DFT results

| Crystal | Symmetry | System | Functional | Result |
|---|---|---|---|---|
| ilmenite-type NiMnO3(01-12) surface | - | top layer O, then O and Ni | r2SCAN+U | outer atoms move out from slab middle (O) -0.06 Å |
| C8H7CoN3O2S2(010) surface | P-1 | top layer H (out of HN), then H, S, a half layer of C, H (out of CH2), CHO (out of C3HO), 2 C (out of C3HO), N, CH (out of CH2), a half layer of C, H, N (out of HN) and CS | r2SCAN+rVV10 | outer atoms move out from slab middle (H) -0.40 Å |